ZrTiTe4 (space group P2/m), Na substituting for Ti, 1 in 4 by rVV10 → density of states within about 0.4 eV of the Fermi level 0.458 states/eV per atom